Calculations on the Ge(110)/NiGe interface with r2SCAN yield a specific interfacial energy of 1.05 J m-2.